First-principles data

crystal, symmetry, system, method, remark, result
monoclinic Rb₂Ba₃Cu₂Sb₂S₁₀, "C2/m, monoclinic", "neutral interstitial hydrogen, 38-atom supercell", PBEsol, doubtful: it relaxed to a cell whose proportions differ from the given one's by over 8%, net μ_spin per cell 0.923 μB; max. atomic spin moment ms 0.089 μB
wurtzite-derived Zn₂PN₃, -, "phosphorus-site selenium, 1-in-6 replacement", PBEsol, -, net μ_spin per cell 1 μB; max. atomic spin moment ms 0.319 μB
monoclinic CaGa₄O₇, "C2/c, monoclinic", "gallium-site tungsten (site 2 of 2), 1-in-8 replacement", PBEsol, -, net μ_spin per cell 1 μB; max. atomic spin moment ms 0.406 μB
tetragonal Mg₃Sc₄Rh, "P4/mmm, tetragonal", "neutral vacancy on the scandium sublattice (13-fold site), 32-atom supercell", PBEsol, doubtful, net μ_spin per cell 0.612 μB